{"compound": "Au1 In4 La5", "space_group": "P4/mmm, tetragonal", "method": "DFT-r2SCAN", "magnetic polarization J [T]": 0.015, "spin polarization at the Fermi level [%]": 9}
{"compound": "Y6AsP2Se3", "space_group": "C2/m", "method": "DFT-r2SCAN", "imaginary part of the interband dielectric function at 0.5 eV": 14, "imaginary part of the interband dielectric function at 0.75 eV": 3.5, "imaginary part of the interband dielectric function at 1 eV": 5.6, "imaginary part of the interband dielectric function at 1.25 eV": 5.1, "imaginary part of the interband dielectric function at 1.5 eV": 2.4, "imaginary part of the interband dielectric function at 2 eV": 1.3}
{"compound": "Ga1 Mg2 Sn2", "space_group": "Cmc2₁, orthorhombic", "method": "DFT-r2SCAN", "reflectivity at 450 nm [%]": 80, "reflectivity at 550 nm [%]": 80, "reflectivity at 633 nm [%]": 80, "reflectivity at 650 nm [%]": 80}
{"compound": "Er2 In3 Sc1 Te6", "space_group": "C2/m, monoclinic", "method": "r2SCAN+rVV10", "E_form [eV per atom]": -1.07}